Computed values

r²SCAN+D3(BJ) predicts that a sheet of BiSb₃S₃Te₃ (Cm, #8) (layer number N = 1) (remark: doubtful) has an electron affinity χ of 4.55 eV. DFT-PBE predicts that the (110) facet of chalcopyrite copper indium diselenide (I4̄2d, #122) (film 8.2 angstroms in thickness) has an electron affinity χ of 4.31 eV. As measured, CuInSe2 (I-42d) has an electron affinity of 4.58 eV. DFT-PBEsol predicts that the (112̄0) facet of SnGe₄STe₄ (R3m, #160) (film 6.3 angstroms in thickness) has a valence band maximum below the vacuum level of 4.71 eV. PET-OMAD-S (machine-learned potential) predicts that magnesium at the titanium position (site 2 of 3) in Ti₄Mo₄C₅ (Cm, #8) (sublattice concentration 1/8) has a ΔE_sub of 1.93 eV. hybrid DFT (HSE06) gives a (110) film of HfVO₄ (~7 Å thick ({100} of the parent tetragonal lattice), outermost O replaced by Se) a theoretical VBM–CBM gap of 0.00 eV. DFT-PBEsol predicts that the (010) facet of B27 titanium monosilicide (film 7.3 angstroms in thickness) has a workfunction of 4.01 eV. SevenNet-0 (machine-learned potential) predicts that Ti₃CN₂ (P2₁/m, #11) has a compression modulus of 285 GPa. DFT (r2SCAN) gives the (100) facet of MgBi₂O₆ (P4₂/mnm, #136) (film 9.7 angstroms in thickness) a theoretical minimum direct band gap of 0.974 eV. In the lab, bulk MgBi2O6 (P42/mnm) shows an optical gap of 1.61 eV (diffuse reflectance).